Q: What does optB88-vdW give for AgInTeSe [P1] (remark: doubtful: it includes the strain energy of another functional's geometry)?
A: The energy of mixing from AgInSe2 and AgInTe2 in the R-3m structure is 8.621 meV/atom.